Computed values

Task: estimate the r²SCAN result for the 99Ru Mössbauer effect in tetragonal Ca2Ni3RuSi4 (No. 115).
Answer: Ru isomer shift relative to Ru metal -0.19 mm/s, Ru Mössbauer quadrupole coupling constant e²qQ 0.22 mm/s, principal component of the electric field gradient at the ruthenium site 2.79 ×10²¹ V/m² and (Vxx − Vyy)/Vzz at the Ru site 0.00

Task: estimate the r²SCAN result for the 99Ru Mössbauer effect in orthorhombic LaRuC2 (No. 38).
Answer: Ru isomer shift relative to Ru metal -0.12 mm/s, Ru Mössbauer quadrupole coupling constant e²qQ 1.05 mm/s, principal component of the electric field gradient at the ruthenium site 13.6 ×10²¹ V/m² and (Vxx − Vyy)/Vzz at the Ru site 0.87

Q: What does r²SCAN give for the 99Ru Mössbauer effect in tetragonal Hf3FeRu2 (No. 123)?
A: The Ru isomer shift relative to Ru metal is -0.07 mm/s and the Ru Mössbauer quadrupole coupling constant e²qQ is 0.03 mm/s.

Task: estimate the r²SCAN result for the 99Ru Mössbauer effect in orthorhombic VRuIr2 (No. 40).
Answer: Ru isomer shift relative to Ru metal -0.03 mm/s, Ru Mössbauer quadrupole coupling constant e²qQ -0.19 mm/s, principal component of the electric field gradient at the ruthenium site -2.50 ×10²¹ V/m² and (Vxx − Vyy)/Vzz at the Ru site 0.42

Task: estimate the r²SCAN result for the 99Ru Mössbauer spectrum of Ni2RuIr2 (Immm).
Answer: Ru isomer shift relative to Ru metal -0.07 mm/s, Ru Mössbauer quadrupole coupling constant e²qQ 0.19 mm/s, principal component of the electric field gradient at the ruthenium site 2.51 ×10²¹ V/m² and (Vxx − Vyy)/Vzz at the Ru site 0.18

Q: What does r²SCAN give for the 99Ru Mössbauer effect in orthorhombic Th2Ru2Tl (No. 65)?
A: The Ru isomer shift relative to Ru metal is -0.15 mm/s, the Ru Mössbauer quadrupole coupling constant e²qQ is -1.02 mm/s, the principal component of the electric field gradient at the ruthenium site is -13.1 ×10²¹ V/m² and the (Vxx − Vyy)/Vzz at the Ru site is 0.24.

Q: What does r²SCAN give for the 99Ru Mössbauer effect in rhombohedral Ba3Rh2RuO9 (No. 160)?
A: The Ru isomer shift relative to Ru metal is -0.06 mm/s, the Ru Mössbauer quadrupole coupling constant e²qQ is 0.24 mm/s, the principal component of the electric field gradient at the ruthenium site is 3.11 ×10²¹ V/m² and the (Vxx − Vyy)/Vzz at the Ru site is 0.00.

Task: estimate the r²SCAN result for the 99Ru Mössbauer effect in tetragonal CaAgRuF6 (No. 102).
Answer: Ru isomer shift relative to Ru metal -0.78 mm/s, Ru Mössbauer quadrupole coupling constant e²qQ -1.41 mm/s, principal component of the electric field gradient at the ruthenium site -18.3 ×10²¹ V/m² and (Vxx − Vyy)/Vzz at the Ru site 0.06